Calculated properties

## amorphous InGaZnO4 (cooled at 3 K/ps), O atom (neighbours Zn at 1.97 Å (which has 4 O), In at 2.23 Å (6 O), In at 2.26 Å (6 O), In at 2.27 Å (6 O)), defect-free, quenched sample 4, 1 eV broadening, energy scale calibrated to ZnO's measured peak
r²SCAN with half a core hole results
remark: not checked against measurements; a learned potential made the glass
maximum cross-section σ_max of the 1st of 3 O K-edge absorption peaks: 1.37 Mb
O K-edge absorption cross section at the 2nd of 3 peaks: 0.92 Mb
O K-edge XANES peak cross-section (peak 3 of 3): 0.85 Mb